{"formula": "YSeI", "sg": "Pmmn", "case": "(001)-plane biaxial strain: -3%, cell clamped out of plane", "xc": "r²SCAN+D3(BJ)", "remark": "without LO-TO splitting", "ω_max(Γ) [1/cm]": 241}
{"formula": "lead metaniobate", "sg": "C2/m", "xc": "SOGGA", "enthalpy of formation [eV/atom]": -2.40}
{"formula": "CaAlF6", "sg": "Fm-3m", "case": "+0.75% uniaxial strain along [111]", "xc": "HSE06 hybrid DFT", "cell volume per atom [Å³ per atom]": 16.6}
{"formula": "CdZn3W4S16", "sg": "P2", "xc": "r2SCAN meta-GGA", "remark": "doubtful: it includes the strain energy of another functional's geometry", "enthalpy of formation [eV/atom]": -0.47}
{"formula": "LaGeN2F", "sg": "Cmcm", "case": "ε_[100] = -2.4%, uniaxial", "xc": "DFT-LDA", "calculated Eg [eV]": 1.44}
{"formula": "CdHOF", "sg": "Pmn2_1", "xc": "DFT-LDA", "enthalpy of formation [eV/atom]": -1.89}
{"formula": "CoGa2Se4", "sg": "I-42m", "case": "(001)-plane biaxial strain: +1.5%, cell clamped out of plane", "xc": "HSE06 hybrid DFT", "calculated Eg [eV]": 2.20}
{"formula": "CaCd2Zn2Se5", "sg": "R3m", "xc": "HSE06 hybrid DFT", "remark": "without LO-TO splitting", "ω_max(Γ) [1/cm]": 267}